Task: estimate the ωB97M-V/C-PCM//B3LYP-D4 result for the aqueous oxidation of the Si-Si bond of SiH-Si under the dimer of a nine-atom cage cut from Si(100) and capped with H (a cluster model of silicon) by H2O2 (3 further explicit waters, etchant at 1 mol/L, an alternative to the lowest path found, one-step oxidation) (remark: this method missed its lab check).
Answer: effective activation Gibbs energy at 25 °C (maximum rise above the lowest preceding minimum, reactants included) 139.7 kJ/mol

Q: What does r²SCAN give for an O atom (bonded to 2 Ga; 3.84 Å from the defect) at interstitial H (charge +1; as a hydroxyl; nearest metals Zn at 2.5 Å, Zn at 2.7 Å, Zn at 2.8 Å, Ga at 2.8 Å and Ga at 3.1 Å) in amorphous GaZnO_x (Ga/Zn = 1/2) (remark: not checked against measurements; a learned potential made the glass; includes a lasting rearrangement of the glass; without the cell's charged background, about 0.2 eV higher per unit of positive charge; with the core hole its sign may differ)?
A: The initial-state O 1s core-level shift (CLS) from the mean O binding energy in the defect-free film is -0.75 eV and the initial-state O 1s core-level binding energy shift relative to the same atom in the defect-free structure is 0.14 eV.

Task: estimate the rev-vdW-DF2 result for an ordered monolayer of the thiol C8H18S (R-SH → RS* + H*, R = octyl, H* on a surface anion) on bare wurtzite ZnO(10-10) (4.47 molecules per nm², 3 per cell) (remark: not checked against measurements).
Answer: per-molecule reaction energy ΔEr (from the uncoated surface and gaseous reactant, ΔEr < 0 favorable) -2.34 eV and grafting energy per unit area from the vapour onto the ungrafted surface (negative = favourable) -10.5 eV/nm²

Task: estimate the CCSD(T)//ωB97X-D3(BJ) result for dissociative electron ionisation of an isolated InH₃(NH₃) molecule giving neutral InH₂(NH₃), H⁺ and 2 outgoing electrons (remark: not checked against measurements).
Answer: thermochemical threshold at 0 K 16.78 eV

Task: estimate the HSE06 on r²SCAN geometries result for an In atom (bonded to 6 O at 2.11 to 2.33 Å) in amorphous In2O3 (defect-free, quenched sample 2) (remark: such values missed their lab check, which had only other elements; a learned potential made the glass).
Answer: ¹¹⁵In NQCC (C_Q) -163 MHz

Task: estimate the r²SCAN-D4//ωB97X-D3(BJ) result for the reaction Zn(SH)₂(g) → Zn(SH)(g) + SH(g) (remark: not checked against measurements).
Answer: bond dissociation energy (BDE) at 0 K 3.52 eV

Q: What does r²SCAN+rVV10 give for the reaction CH3* + H* → CH4(g) (recombinative desorption) at the two atoms of one dimer (Si-CH3 and Si-H) on (2×1)-reconstructed Si(001) slab with the remaining surface sites capped by Cl atoms (2.36 nm² cell) (remark: the reference surface relaxed to a lower form)?
A: The zero-point correction to the activation barrier is -0.11 eV and the zero-point correction to the reaction energy (to the separated products) is 0.00 eV.

Task: estimate the r²SCAN result for Re3N (space group P-6m2) (remark: not checked against measurements).
Answer: ballistic conductance per unit area across the (0001) plane 0.985 ×10¹⁵ S/m², ballistic conductance per unit area across the (101̄0) plane 0.729 ×10¹⁵ S/m², ballistic conductance per unit area across the (112̄0) plane 0.740 ×10¹⁵ S/m², ballistic conductance per unit area across the (101̄1) plane 0.818 ×10¹⁵ S/m² and ballistic conductance per area, mean over all planes 0.883 ×10¹⁵ S/m²

Q: What does DD-PBE0 give for a-In-Ga-Zn-O (In:Ga:Zn = 2:2:1) containing an Cl_i defect (at a site where it rests at charge -1 as a chloride ion, with Cl bonded to In at 2.42 Å, In at 2.58 Å, Zn at 2.62 Å, In at 2.64 Å, Fermi level at the conduction band minimum, against ½Cl2) (remark: a learned potential made the glass; not checked against measurements; one site in one model)?
A: The charged-state formation energy (q = -1) is -0.12 eV.

Task: estimate the r²SCAN+rVV10//rev-vdW-DF2 result for BH₃ adsorbed on the (0001) face of ruthenium with an existing adlayer of 2.5 acac/nm² (1.59 nm² cell, acac: acetylacetonate) (remark: the same calculation in rev-vdW-DF2 missed its lab check on clean surfaces; the clean surface's cell may differ in width).
Answer: change in adsorption energy relative to the clean surface (positive = weaker binding) 0.11 eV

Q: What does PBEsol ΔSCF on r²SCAN+rVV10 geometries give for a C atom (in C10H31N5Ta; bonded to 3 H and N; one of 10 alike) of reacted Ta(NMe2)5 (turned into C10H31N5Ta (with H from the slab, on O)) on amorphous Al2O3 with 7.2 OH per nm² (coverage 0.45 per nm²) (remark: its lab check passed, but had no case like this; one small patch, and a learned potential made the glass; the surface is metastable, as it has a lower form; other products may be lower)?
A: The carbon 1s ionisation energy referred to the adsorbate-free surface's vacuum level after calibration against a single measured line is 290.59 eV.

Q: What does HISS give for interstitial H in amorphous In-Ga-Zn oxide (In:Ga:Zn = 1:2:1) (remark: a learned potential made the glass; not checked against measurements; in r2SCAN it would probably ionise first at some sites)?
A: The standard deviation of the minimum single-jump activation energy across sites (H hopping among metals, charge -1) is 0.52 eV.

Q: What does ωB97M-V//ωB97X-D3(BJ) give for MoBr₄ + HI → MoBr₃I + HBr (gas-phase protonolysis)?
A: The Eckart tunnelling correction κ for the highest-energy TS at 100 °C is 1, the Eckart tunnelling correction κ for the highest-energy TS at 200 °C is 1, the Eckart tunnelling correction κ for the highest-energy TS at 300 °C is 1 and the Eckart tunnelling correction κ for the highest-energy TS at 400 °C is 1.

Task: estimate the scalar-relativistic Hartree-Fock result for a two-atom system of uncharged Sb and Bi in free space (lowest electronic state found, head-on collision, by centre-of-mass energy) (remark: not checked against measurements).
Answer: turning-point distance for a collision energy of 300 eV 1.056 Å, turning-point distance for a collision energy of 1000 eV 0.790 Å and turning-point distance for a collision energy of 3000 eV 0.578 Å

Task: estimate the PBE0-D3(BJ)/SMD//B3LYP-D4 result for the aqueous cleavage of the Ge-Ge bond of GeH(GeH3)(SiH3)-GeH3 (a cluster model of SiGe) by water (3 further explicit waters, in pure water, direct path with no adduct) (remark: this method missed its lab check).
Answer: complexation free energy at 25 °C (reactant complex minus separated reactants) 18.5 kJ/mol, Gibbs energy of the first transition state relative to the separated reactants (2 Ge-O bonds form and Ge-Ge breaks, 25 °C) 180.3 kJ/mol, G(intermediate) − G(separated reactants) at 25 °C (bond broken, new group on the center) 174.6 kJ/mol and Gibbs free energy of the product complex relative to the separated reactants at 25 °C 54.8 kJ/mol

Q: What does harmonic transition-state theory on RPBE//rev-vdW-DF2 give for CH₃CH(CH₃)NCHCH₃(ads) → CH₃CH(CH₃)NCCH₃(ads) + H(ads) on Si-terminated CoSi₂(111) (remark: the barrier may be too low, as DFT didn't follow the whole path; the reactant is unbound in this method, so this means little)?
A: The log10 of the forward rate constant in s⁻¹ at 200 °C is 10.7, the log10 of the forward rate constant in s⁻¹ at 300 °C is 11.2 and the log10 of the forward rate constant in s⁻¹ at 400 °C is 11.6.